Computed values

gas-phase reaction Hf(MeCp)(OtBu)3 → Hf(MeCp)(OtBu)2 + OtBu / a collision-limit estimate on ωB97M-V//PBE0-D3(BJ) (remark: not checked against measurements) / upper bound on log10(k∞/s⁻¹) at 200 °C: -32.8 / upper bound on log10(k∞/s⁻¹) at 300 °C: -23.4 / upper bound on log10(k∞/s⁻¹) at 400 °C: -16.9
gas-phase reaction TiF(OH)3 → TiF(OH)2 + OH / a collision-limit estimate on ωB97M(2)//PBE0-D3(BJ) (remark: not checked against measurements) / upper bound on log10(k∞/s⁻¹) at 200 °C: -30.2 / upper bound on log10(k∞/s⁻¹) at 300 °C: -21.8 / upper bound on log10(k∞/s⁻¹) at 400 °C: -15.9
gas-phase reaction WOCl4 → WOCl3 + Cl / a collision-limit estimate on ωB97M(2)//PBE0-D3(BJ) (remark: not checked against measurements) / upper bound on log10(k∞/s⁻¹) at 200 °C: -13.2 / upper bound on log10(k∞/s⁻¹) at 300 °C: -7.8 / upper bound on log10(k∞/s⁻¹) at 400 °C: -4.0
gas-phase reaction [Mo(OH)4]2 → 2 Mo(OH)4 / a collision-limit estimate on ωB97M-V//PBE0-D3(BJ) (remark: not checked against measurements; a ground state's spin is unsure) / upper bound on log10(k∞/s⁻¹) at 200 °C: 0.4 / upper bound on log10(k∞/s⁻¹) at 300 °C: 3.9 / upper bound on log10(k∞/s⁻¹) at 400 °C: 6.3